First-principles data

Within transition-state theory on rev-vdW-DF2//r²SCAN+rVV10, hydridodimethylaluminium adsorbed on a full inhibitor layer of aniline (bound by aniline → C6H6N* + ½ H2; 5.4 per nm²), less one molecule per cell, on clean (111) facet of Cu (1.48 nm² cell) (remark: not checked against measurements; with estimated vibrations) is found to have a Arrhenius activation energy of molecular desorption (250 °C) of 0.44 eV, a log10 of the rate constant of molecular desorption in s⁻¹ (150 °C) of 11.0, a log10 of the rate constant of molecular desorption in s⁻¹ (250 °C) of 12.1 and a log10 of the rate constant of molecular desorption in s⁻¹ (350 °C) of 12.7.
Within rev-vdW-DF2//r²SCAN+rVV10, the reaction Ru(chd)(CO)3 → Ru(chd)(CO)2* + CO* (Ru(chd)(CO)3 = tricarbonyl(1,3-cyclohexadiene)ruthenium) at a full inhibitor layer of aniline (bound by aniline → C6H6N* + ½ H2; 4.5 per nm²), less one molecule per cell, on clean TiN(100) (1.78 nm² cell) (remark: not checked against measurements) is found to have a reaction energy (from the separated reactants to the adsorbed products) of 0.41 eV.
HfCl4 adsorbed on a full inhibitor layer of isopropanol (bound by iPrOH + OH* → C3H7O* + H2O; 5.0 per nm²) on amorphous HfO2 with 6.7 OH per nm² (1.19 nm² cell, gas at 10 Pa) was studied in transition-state theory on rev-vdW-DF2//r²SCAN+rVV10 (remark: not checked against measurements; one patch of a glass that a learned potential made; with estimated vibrations), where its log10 of the equilibrium fractional coverage by the intact molecule, ignoring reactions (250 °C) equals -9.6.
Within rev-vdW-DF2//r²SCAN+rVV10, the reaction C4H11OSi* + H2 → SiMe3(OMe) + H* at a full inhibitor layer of methoxytrimethylsilane (bound by SiMe3(OMe) → SiC4H11O* + ½ H2; 2.5 per nm²) on bare Ru(0001) (1.57 nm² cell) (remark: r2SCAN+rVV10 missed its lab check on layers' densities and losses; some of the layer's molecules broke further as it was packed) is found to have a reaction energy (from the separated reactants to the adsorbed products) of -0.60 eV, a reaction energy (from the separated reactants to the separated products) of 0.05 eV and a desorption energy of the gaseous product of 0.64 eV.
MoO2Cl2 adsorbed on a full inhibitor layer of butanethiol (bound by BuSH + OH* → C4H9S* + H2O; 3.0 per nm²) on hydroxylated (1̄11) surface of monoclinic ZrO₂, with 4.5 bridging OH groups per nm² (1.33 nm² cell) was studied in ωB97M-V//r²SCAN+rVV10 (remark: not checked against measurements), where its molecular adsorption energy (negative if bound) equals -2.18 eV.
The reaction O-H* + MoO2Cl2 → O-MoO2Cl* + HCl at a full inhibitor layer of phenol (bound by phenol + OH* → C6H5O* + H2O; 4.1 per nm²), less one molecule per cell, on a-SiO₂ (4.1 OH/nm²) (1.45 nm² cell, gas at 10 Pa) was studied in transition-state theory on rev-vdW-DF2//r²SCAN+rVV10 (remark: not checked against measurements; one patch of a glass that a learned potential made; the slab has a lower form; with estimated vibrations), where its log10 of the net rate per site in s⁻¹, ignoring competing reactions (250 °C) equals -11.5, its log10 of the net rate per site in s⁻¹, ignoring competing reactions (400 °C) equals -9.1 and its log10 of the net rate per site in s⁻¹, ignoring competing reactions (550 °C) equals -7.6.
The reaction RuEt(CO)2* + H2 → RuH(CO)2* + C2H6 on Cu2O(100) with 5.6 bridging OH per nm² (a model of copper's native oxide), carrying the product of O-H* + RuCpEt(CO)2 → O-RuEt(CO)2* + CpH (1.43 nm² cell) was studied in r²SCAN+rVV10 (remark: not checked against measurements; the precursor's own reaction is doubtful), where its reaction energy (from the separated reactants to the separated products) equals 0.33 eV and its reaction energy (from the separated reactants to the separated products, with the surface annealed) equals -0.49 eV.
The reaction O-[C6H11]* + HfCl4 → O-HfCl3* + [C6H11]Cl* at a full inhibitor layer of 3-hexyne (bound by hexyne + H* → C6H11*; 2.8 per nm²), less one molecule per cell, on (0001) surface of wurtzite CoO bearing 5.7 bridging OH groups per square nanometre, representing cobalt native oxide (1.40 nm² cell, gas at 10 Pa) was studied in transition-state theory on optB88-vdW//r²SCAN+rVV10 (remark: not checked against measurements; an unconfirmed saddle; this method nearly closes the oxide's gap; with estimated vibrations), where its log10 of the rate constant of the reaction from the adsorbed state in s⁻¹ (250 °C) equals -14.3.
The reaction MoO2Cl2 → MoO2Cl* + Cl* at a full inhibitor layer of (dimethylamino)trimethylsilane (bound by SiMe3(NMe2) → SiC5H14N* + ½ H2; 1.9 per nm²) on clean (111) facet of Ir (1.59 nm² cell, gas at 10 Pa) was studied in transition-state theory on optB88-vdW//r²SCAN+rVV10 (remark: not checked against measurements; from a constrained structure, not a true saddle; the inhibitors move aside, over an unknown barrier; the top may be a constrained point on the way into the layer; with estimated vibrations), where its Arrhenius activation energy of the reaction from the adsorbed state (400 °C) equals 0.64 eV, its log10 of the rate constant of the reaction from the adsorbed state in s⁻¹ (400 °C) equals 8.8, its log10 of the reverse rate constant in s⁻¹ (400 °C) equals 5.8 and its log10 of the forward rate per site in s⁻¹, ignoring the reverse reaction (400 °C) equals 0.5.
The reaction [C6H6N]* + MoO2Cl2 → Cl* + [C6H6N]MoO2Cl at a full inhibitor layer of aniline (bound by aniline + OH* → C6H6N* + H2O; 3.3 per nm²), less one molecule per cell, on hexagonal La₂O₃(0001) surface with a hydroxyl density of 10.0 OH/nm² (1.20 nm² cell) was studied in optB88-vdW//r²SCAN+rVV10 (remark: not checked against measurements; from a constrained structure, not a true saddle; the products lie above the transition state; the slab has a lower form; the surface has many forms, and lower ones may exist), where its transition-state energy (relative to the separated reactants) equals -1.36 eV.
Within transition-state theory on ωB97M-V//r²SCAN+rVV10, the reaction [C6H5O]* + Hf(NMe2)4 → NMe2* + [C6H5O]Hf(NMe2)3 (Hf(NMe2)4 = tetrakis(dimethylamido)hafnium) at a full inhibitor layer of phenol (bound by phenol → C6H5O* + H*; 1.7 per nm²), less one molecule per cell, on amorphous Si3N4 with 4.3 NH2 and 4.3 NH per nm² (1.16 nm² cell, gas at 10 Pa) (remark: not checked against measurements; from a constrained structure, not a true saddle; its edge-sharing tetrahedra may be unusually reactive; one patch of a glass that a learned potential made; the slab has a lower form; with estimated vibrations) is found to have a log10 of the net rate per site in s⁻¹, ignoring competing reactions (150 °C) of -5.8, a log10 of the net rate per site in s⁻¹, ignoring competing reactions (250 °C) of -5.9 and a log10 of the net rate per site in s⁻¹, ignoring competing reactions (350 °C) of -5.9.
Mo(CO)6 adsorbed on a full inhibitor layer of diethyl sulfide (bound by Et2S → C2H5S* + C2H5*; 2.6 per nm²) on clean (110) facet of Mo (1.54 nm² cell) was studied in rev-vdW-DF2//r²SCAN+rVV10 (remark: not checked against measurements), where its molecular adsorption energy (negative if bound) equals -0.49 eV.
Within transition-state theory on optB88-vdW//r²SCAN+rVV10, the reaction F* + MoCl5 → Cl* + MoFCl4 on amorphous Al₂O₃ surface with 7.2 F atoms per nm² (1.11 nm² cell, gas at 10 Pa) (remark: r2SCAN+rVV10 missed its lab check on sticking probabilities; includes a rearrangement of the surface; one patch of a glass that a learned potential made; other bonds change too; the adsorbed molecule has a nearly broken bond; the product can fall back, so it assumes a further step that takes 1 s; the slab has a lower form; with estimated vibrations) is found to have a log10 of the net rate per site in s⁻¹, ignoring competing reactions (150 °C) of -1.4, a log10 of the net rate per site in s⁻¹, ignoring competing reactions (250 °C) of -1.0, a log10 of the net rate per site in s⁻¹, ignoring competing reactions (350 °C) of -2.2 and a log10 of the net rate per site in s⁻¹, ignoring competing reactions (450 °C) of -3.6.
The reaction SiMe3(NMe2) → C5H14NSi* + H* (by C-H scission, on the surface's metal atoms; SiMe3(NMe2) = (dimethylamino)trimethylsilane) on bare β-Mo2N(001) (1.44 nm² cell) was studied in optB88-vdW//r²SCAN+rVV10 (remark: not checked against measurements; its electronic state is in doubt; r2SCAN+rVV10's magnetism here may be an artefact; the slab has a lower form), where its reaction energy (from the separated reactants to the adsorbed products) equals -1.81 eV.
H2O adsorbed on a full inhibitor layer of pyridine (bound by pyridine → C5H4N* + ½ H2; 4.2 per nm²) on clean (111) facet of Pt (1.67 nm² cell) was studied in r²SCAN+rVV10, where its shortest distance from the molecule's H to the surface's C equals 2.27 Å and its net Bader charge of the adsorbed molecule equals -0.04 e.
Within transition-state theory on optB88-vdW//r²SCAN+rVV10, WF6 adsorbed on a full inhibitor layer of butanethiol (bound by BuSH → C4H9S* + ½ H2; 6.1 per nm²), less one molecule per cell, on clean (110) facet of W (1.48 nm² cell, gas at 10 Pa) (remark: not checked against measurements; the inhibitors move aside, over an unknown barrier; the reference layer relaxed to a lower form; with estimated vibrations) is found to have a log10 of the equilibrium fractional coverage by the intact molecule, ignoring reactions (400 °C) of -1.1.
The reaction O-H* + Hf(MeCp)2Me(OMe) → O-Hf(MeCp)2(OMe)* + CH4 (Hf(MeCp)2Me(OMe) = methoxo(methyl)bis(methylcyclopentadienyl)hafnium) on 4H-SiC(0001) surface with one OH group bonded to each topmost Si (0.98 nm² cell, gas at 10 Pa) was studied in transition-state theory on optB88-vdW//r²SCAN+rVV10 (remark: not checked against measurements; on the hexagonally stacked one of this polytype's two terraces), where its Arrhenius activation energy of desorption of the gaseous product (250 °C) equals 0.15 eV and its log10 of the rate constant of desorption of the gaseous product in s⁻¹ (250 °C) equals 12.0.
Si2H6 adsorbed on H-terminated Ge(100)-(2×1), one H per surface dimer atom (1.28 nm² cell) was studied in optB88-vdW//r²SCAN+rVV10 (remark: not checked against measurements), where its molecular adsorption energy (negative if bound) equals -0.46 eV.
Within optB88-vdW//r²SCAN+rVV10, the reaction O-H* + Hf(NMe2)4 → O-Hf(NMe2)3* + HNMe2 (Hf(NMe2)4 = tetrakis(dimethylamido)hafnium) at a full inhibitor layer of (dimethylamino)trimethylsilane (bound by SiMe3(NMe2) + H* → SiC3H9* + C2H7N; 2.5 per nm²), less one molecule per cell, on amorphous Si₂N₂O slab bearing NH₂ (1.7 nm⁻²), OH (3.4 nm⁻²) and NH (3.4 nm⁻²) (1.18 nm² cell) (remark: not checked against measurements; its edge-sharing tetrahedra may be unusually reactive; one patch of a glass that a learned potential made; the slab has a lower form) is found to have a transition-state energy (relative to the separated reactants) of -0.48 eV, an activation barrier (from the adsorbed state) of 0.65 eV, a shift of the transition-state energy by the inhibitor (inhibited less uninhibited surface, each at its best site) of 1.03 eV, a reaction energy (from the separated reactants to the adsorbed products) of -1.51 eV and a reaction energy (from the separated reactants to the separated products) of -0.80 eV.
The reaction C6H9* + H2 → hexyne + H* at a full inhibitor layer of 3-hexyne (bound by hexyne → C6H9* + H*; 2.6 per nm²) on clean C54-TiSi₂(001) surface (1.57 nm² cell) was studied in rev-vdW-DF2//r²SCAN+rVV10 (remark: r2SCAN+rVV10 missed its lab check on layers' densities and losses; the slab has a lower form), where its activation barrier (from the adsorbed state) equals 0.60 eV, its transition-state energy (relative to the separated reactants) equals 0.50 eV and its largest barrier from a minimum on the path itself equals 0.69 eV.
The reaction MoF5* + H2 → MoHF4* + HF on amorphous WO3 with 4.1 OH per nm² (a model of tungsten's native oxide), carrying the product of MoF6 → MoF5* + F* (1.46 nm² cell) was studied in rev-vdW-DF2//r²SCAN+rVV10 (remark: not checked against measurements; one patch of a glass that a learned potential made; the precursor's own reaction is doubtful), where its reaction energy (from the separated reactants to the separated products) equals 1.00 eV and its reaction energy (from the separated reactants to the separated products, with the surface annealed) equals 0.88 eV.
Within r²SCAN+rVV10, the reaction Ru(tmm)(CO)3 → Ru(tmm)(CO)2* + CO* (Ru(tmm)(CO)3 = tricarbonyl(trimethylenemethane)ruthenium) at a full inhibitor layer of trimethoxy(propyl)silane (bound by Si(nPr)(OMe)3 → SiC6H15O3* + ½ H2; 1.4 per nm²) on clean (0001) facet of Co (1.47 nm² cell) (remark: not checked against measurements; from a constrained structure, not a true saddle; the inhibitors move aside, over an unknown barrier) is found to have a transition-state energy (relative to the separated reactants) of -2.02 eV and a shift of the transition-state energy by the inhibitor (inhibited less uninhibited surface, each at its best site) of 0.66 eV.
Within r²SCAN+rVV10, H2 adsorbed on AlN(0001), with NH2 on three in four of the top Al atoms and NH3 on the rest, carrying the product of N-H* + Ru(EtCp)(NC4H4) → N-Ru(EtCp)* + pyrrole (1.00 nm² cell) (remark: not checked against measurements; the polar slab has an unscreened field; the precursor's own reaction is doubtful) is found to have a molecular adsorption energy (negative if bound) of -0.08 eV.
Within HSE06-D3(BJ)//r²SCAN+rVV10 with a CCSD(T) cluster correction, the reaction O-H* + MoCl5 → O-MoCl4* + HCl on Si(100)-2×1 fully covered by H–Si–Si–OH dimers with the same orientation along the row (1.18 nm² cell) (remark: r2SCAN+rVV10 missed its lab check on barriers; other bonds change too) is found to have a transition-state energy (relative to the separated reactants) of -1.12 eV.
Within r²SCAN+rVV10, the reaction Ru(acac)2* + H2 → RuH(acac)* + Hacac on amorphous TiO2 with 4.1 OH per nm², carrying the product of O-H* + Ru(acac)3 → O-Ru(acac)2* + Hacac (1.46 nm² cell) (remark: one patch of a glass that a learned potential made; the precursor's own reaction is doubtful) is found to have a length of the new Ru-H bond in the product of 1.55 Å.
Within HSE06-D3(BJ)//r²SCAN+rVV10, the reaction [C6H6N]* + Ru(tmm)(CO)3 → [C6H6N]Ru(tmm)(CO)2* + CO (Ru(tmm)(CO)3 = tricarbonyl(trimethylenemethane)ruthenium) at a full inhibitor layer of aniline (bound by aniline + OH* → C6H6N* + H2O; 2.7 per nm²), less one molecule per cell, on native oxide of molybdenum, modeled as amorphous MoO₃ with 4.1 OH per nm² (1.46 nm² cell) (remark: not checked against measurements; one patch of a glass that a learned potential made) is found to have a reaction energy (from the separated reactants to the adsorbed products) of 0.57 eV and a reaction energy (from the separated reactants to the separated products) of 0.86 eV.
The reaction Ge-H* + MoO2Cl2 → Ge-(MoO2Cl2·H)* on Si0.5Ge0.5(100), with OH on each dimer's Si and H on its Ge, on alternate sides of the row (1.22 nm² cell) was studied in optB88-vdW//r²SCAN+rVV10 (remark: not checked against measurements; one random arrangement of the alloy), where its reaction energy (from the separated reactants to the adsorbed products) equals -0.68 eV.
HfCl4 adsorbed on a full inhibitor layer of 3-hexyne (bound by hexyne → C6H9* + ½ H2; 3.2 per nm²) on bare cubic TaN(100), distorted (1.54 nm² cell) was studied in optB88-vdW//r²SCAN+rVV10 (remark: not checked against measurements; its electronic state is in doubt; the ideal slab's distortion is peculiar to this cell), where its molecular adsorption energy (negative if bound) equals -0.60 eV.